crystal & space group & system & theory & remark & result \\
\hline
HZO (HfZrO$_4$) & P$\bar{1}$, triclinic & Re replacing Zr, ordered alloy, elemental reference states for all atomic chemical potentials & HSE06 & a hybrid suits this metal reservoir poorly; not checked against measurements & charge-state -1 formation energy (E$_F$ at the VB maximum) 12.40 eV; charge-state -2 formation energy (E$_F$ at the VB maximum) 17.27 eV; charge-state -4 formation energy (E$_F$ at the VB maximum) 27.08 eV \\
rhombohedral lanthanum aluminate & R$\bar{3}$c, rhombohedral & Au replacing La, each chemical potential set to the energy per atom of the pure element & HSE06 & a lower state may be missing; a hybrid suits this metal reservoir poorly; not checked against measurements & charge-state +1 formation energy (E$_F$ at the VB maximum) 11.33 eV; charge-state 0 formation energy (E$_F$ at the VB maximum) 11.89 eV \\
Al$_2$SbAs & P$\bar{4}$m2, tetragonal & Cd replacing Al, ordered alloy, elemental reference states for all atomic chemical potentials & HSE06 & not converged with the cell's size; not checked against measurements & charge-state 0 formation energy (E$_F$ at the VB maximum) 1.27 eV \\
dysprosium oxide (Dy$_2$O$_3$) & Ia$\bar{3}$, cubic & Ca replacing Dy, Wyckoff 8a site with 6 O neighbours, mean distance 2.28 Å, chemical potentials set to the elemental phases & HSE06 & the guest's 4f shell is frozen; not checked against measurements & charge-state +1 formation energy (E$_F$ at the VB maximum) 3.66 eV \\